We ran DFT-PBEsol on Ti<sub>Y</sub> in SrYF<sub>5</sub> (space group C2/c) (1 of 4 replaced) (remark: doubtful: two programs disagree under PBEsol) and found that its substitution energy is 3.75 eV.

We ran DFT-PBEsol on Pd<sub>Cu</sub> in MgHfCu<sub>4</sub> (space group F-43m) (1 of 16 replaced) and found that its substitution energy is -0.73 eV.

When Si substituting for Ga in Y3GaO (space group Cmcm) (1 in 6) is calculated with DFT-r2SCAN, the substitution energy is -0.18 eV.

We ran DFT-r2SCAN on Rh substituting for S (site 1 of 3) in V5S8 (space group C2/m) (1 in 16) (remark: doubtful) and found that its substitution energy is 2.49 eV.

We ran BEEF-vdW on B substituting for N (next to 3 Nb and 3 Zr) in HfZrNb2N4 (space group P-6m2) (1 in 16) and found that its substitution energy is 1.79 eV.

When Br<sub>Se</sub> (site 3 of 5) in Cd<sub>7</sub>ZnSe<sub>5</sub>Te<sub>3</sub> (space group P3m1) (1 of 15 replaced) is calculated with DFT-HSE06, the substitution energy is 0.89 eV.

When Mn substituting for Ge in alpha-GeSe (space group Pnma) (1 in 16) is calculated with SevenNet-0 (machine-learned potential) (remark: doubtful: it includes the strain energy of another functional's geometry), the substitution energy is 0.43 eV.

We ran DFT-PBEsol on Sb substituting for W in WAl5 (space group P6322) (1 in 8) and found that its substitution energy is 3.59 eV.

We ran DFT-HSE06 on Si<sub>As</sub> in monazite-type lanthanum orthoarsenate (1 of 4 replaced) (remark: doubtful: two programs disagree under PBEsol) and found that its substitution energy is -1.93 eV.

We ran DFT-PBEsol on Mg<sub>Cu</sub> in Cu<sub>2</sub>HgSnS<sub>4</sub> (space group I-42m) (1 of 8 replaced) and found that its substitution energy is -1.37 eV.

We ran DFT-HSE06 on In<sub>Ga</sub> in Sc<sub>4</sub>RhPd<sub>2</sub>Ga (space group R-3m) (1 of 4 replaced) and found that its substitution energy is 0.50 eV.

When S<sub>Se</sub> in 1T-vanadium(IV) selenide (1 of 18 replaced) is calculated with r2SCAN+D3(BJ) (remark: doubtful: the cells may differ in a second way, such as a distortion that only some of them made, so their differences needn't come from the stated change), the substitution energy is -0.50 eV.

When Ni substituting for Ru in La5Ru2Au (space group Fmmm) (1 in 8) is calculated with DFT-PBEsol, the substitution energy is 0.15 eV.

When Ge<sub>Sb</sub> in enargite-type Cu<sub>3</sub>SbS<sub>4</sub> (1 of 4 replaced) is calculated with DFT-HSE06 (remark: doubtful: it includes the strain energy of another functional's geometry), the substitution energy is -0.58 eV.

We ran SevenNet-l3i5 (machine-learned potential) on W substituting for Mo (next to 4 S and 2 Se) in Mo3ReS4Se4 (space group Imm2) (1 in 6) (remark: doubtful: it includes the strain energy of another functional's geometry) and found that its substitution energy is 0.26 eV.

We ran PBEsol+D3 on Ag<sub>Sb</sub> in tetradymite-type Sb<sub>2</sub>SeTe<sub>2</sub> (1 of 14 replaced) (remark: doubtful: it includes the strain energy of another functional's geometry) and found that its substitution energy is 1.05 eV.

When Ir<sub>Ru</sub> in Sr<sub>2</sub>CaRuO<sub>6</sub> (space group P2<sub>1</sub>/c) (1 of 4 replaced) is calculated with DFT-HSE06 (remark: doubtful: it includes the strain energy of another functional's geometry), the substitution energy is 0.29 eV.

When Al substituting for Ga (12-fold site) in SrCoGa5 (space group P4/mmm) (1 in 20) is calculated with DFT-PBEsol, the substitution energy is 0.30 eV.

We ran MACE-MPA-0 (machine-learned potential) on Ge<sub>P</sub> (next to 4 N) in P<sub>4</sub>N<sub>6</sub>O (space group Pnnm) (1 of 16 replaced) and found that its substitution energy is 2.07 eV.

When Pb<sub>La</sub> in orthorhombic lanthanum copper oxide (1 of 8 replaced) is calculated with DFT (LDA) (remark: doubtful: it includes the strain energy of another functional's geometry), the substitution energy is 6.11 eV.

When S<sub>C</sub> in V<sub>2</sub>GaC MAX phase (1 of 8 replaced) is calculated with DFT-HSE06 (remark: doubtful: it includes the strain energy of another functional's geometry), the substitution energy is 1.55 eV.

We ran PET-OMat-S (machine-learned potential) on Be substituting for Mg (next to 1 S and 3 Se) in MgCdSSe (space group Cm) (1 in 8) and found that its substitution energy is 1.14 eV.

When Ir<sub>Ga</sub> (site 1 of 2) in monoclinic digallium triselenide (1 of 12 replaced) is calculated with DFT-PBEsol, the substitution energy is 3.01 eV.

We ran MS-PBEl on Te substituting for As (site 3 of 3) in Ga2AlAs3 (space group Cc) (1 in 24) (remark: doubtful: it includes the strain energy of another functional's geometry) and found that its substitution energy is 1.10 eV.